formula	symmetry	case	method	remark	result
hexagonal Laves phase Be2W	-	-	hybrid DFT (HSE06)	-	mean density of states in a window of roughly ±0.4 eV centred on EF 0.184 states/eV per atom
InGaSbP	P4/nmm, no. 129	using the InGaSbAs cell parameters	r²SCAN+SOC	doubtful	mean density of states in a window of roughly ±0.2 eV centred on EF 0.343 states/eV per atom
TiAgB	Cmcm	-1.2% biaxial strain in the (100) plane	DFT (PBEsol)	-	mean density of states in a window of roughly ±0.2 eV centred on EF 0.382 states/eV per atom; mean in-plane stress σ∥ (positive = tensile) -3.354 GPa
ordered Mo0.5W1.5Ta	Amm2, no. 38	-	PET-MAD-S 1.6 (machine-learned potential)	without LO-TO splitting	highest-frequency Γ mode without LO–TO splitting 209 cm⁻¹
CuBiOTe	P4/nmm, no. 129	-1.5% axial strain in the [100] direction	DFT (PBEsol)	-	mean density of states in a window of roughly ±0.2 eV centred on EF 0.100 states/eV per atom; strain energy Es 1.327 meV per atom; stress along the uniaxial loading direction (positive for tension) -1.471 GPa
NaBaAs	F-43m, no. 216	using the NaBaSb cell parameters	SCAN0	-	calculated E_gap 2.02 eV
Zn2SnS2Se	P3m1, no. 156	-	DFT (r2SCAN)	without LO-TO splitting	highest-frequency Γ mode without LO–TO splitting 370 cm⁻¹
CuNi3In4	Im-3m, no. 229	-	MACE-MPA-0 (machine-learned potential)	-	isotropic shear modulus μ (Hill approximation) 27.02 GPa; VRH Young's modulus 74.78 GPa; stiffness matrix element C11 123.7 GPa; stiffness matrix element C12 99.10 GPa; stiffness matrix element C44 45.43 GPa; Poisson's ratio (Hill) 0.384
BaWP3	C2/m	-	DFT (PBEsol)	-	mean density of states in a window of roughly ±0.2 eV centred on EF 0.359 states/eV per atom
Ir5RhSi4	C2/m	+3.6% biaxial strain in the (001) plane	hybrid DFT (HSE06)	-	frequency of the lowest Γ-point optical mode (negative values denote imaginary frequencies) 60.61 cm⁻¹
La2PdCu3	Pmm2, no. 25	-	DFT (r2SCAN)	-	resistivity ρ at 300 K 32.5 micro-ohm cm
Au2HgGeS2Te2	C2, no. 5	-	DFT (PBEsol)	without LO-TO splitting	highest-frequency Γ mode without LO–TO splitting 339 cm⁻¹
Hg2ZnSe3	P3m1	-	DFT-LDA	-	frequency of the lowest Γ-point optical mode (negative values denote imaginary frequencies) 13.08 cm⁻¹
Ti3C2N	P-3m1	-	SevenNet-l3i5 (machine-learned potential)	-	frequency of the lowest Γ-point optical mode (negative values denote imaginary frequencies) 177.8 cm⁻¹
CaAu4Sb2	R-3m, no. 166	-	mBEEF	-	mean density of states in a window of roughly ±0.2 eV centred on EF 0.278 states/eV per atom
TiAu5	Cmmm, no. 65	at 20 gigapascals	DFT (r2SCAN)	-	mean density of states in a window of roughly ±0.2 eV centred on EF 0.512 states/eV per atom; spin polarization near the Fermi level 24.22 %; maximum local spin moment 0.702 μB
Mg2CdZn2Se5	I-4m2, no. 119	-	DFT (r2SCAN)	-	static k value 8.4
PtIr2Si4	R-3m, no. 166	at 3 gigapascals	r²SCAN+rVV10+SOC	-	mean density of states in a window of roughly ±0.2 eV centred on EF 0.295 states/eV per atom
CaGe2AsP	P2/m	-	rVV10	-	E_f -0.46 eV atom⁻¹
ZrPd2P2	P-3m1, no. 164	-	M11-L	-	calculated E_gap 0.00 eV
VMoSi2C4	P3m1, no. 156	at 4 gigapascals	hybrid DFT (HSE06)	-	average volume per atom 11.0 Å³ per atom
Fe5Ga	Cmmm	-	DFT (PBEsol)	-	average volume per atom 11.3 Å³ per atom
AlSc3O6	R3, no. 146	-	DFT (PBEsol)	without LO-TO splitting	highest-frequency Γ mode without LO–TO splitting 660 cm⁻¹
AlHfBi	P4/nmm, no. 129	-	DFT (r2SCAN)	-	frequency of the lowest Γ-point optical mode (negative values denote imaginary frequencies) 53.16 cm⁻¹
Ba2SrCu6Al3	C2/m	-	DFT (r2SCAN)	-	average volume per atom 22.3 Å³ per atom
CdMg2Te3	Imm2, no. 44	-	DFT (r2SCAN)	-	average electronic part of the relative permittivity 5.644; mean long-wavelength refractive index 2.376
NbMnFeSn	F-43m, no. 216	-	hybrid DFT (HSE06)	-	calculated E_gap 1.02 eV
IrRu	Pm-3m, no. 221	-	HSE12	doubtful; without LO-TO splitting	highest-frequency Γ mode without LO–TO splitting 144 cm⁻¹
BaSrCdAs2	Cmc2_1, no. 36	-	hybrid DFT (HSE06)	-	longest Sr bond length in the first coordination shell 3.630 Å
Cs2PbBr2At2	I4/mmm, no. 139	at 1.5 gigapascals	DFT (r2SCAN)	-	calculated smallest direct gap 2.246 eV
Ge2S3	C2/m, no. 12	-	TM	-	mean density of states in a window of roughly ±0.2 eV centred on EF 0.337 states/eV per atom
ZrPt5As	P4/mmm	-	OFR2	-	E_f -0.72 eV atom⁻¹